HfTiCN (#160), (11-20) face, 7.8 Å film | DFT (PBEsol) | E_surf 3.35 J/m²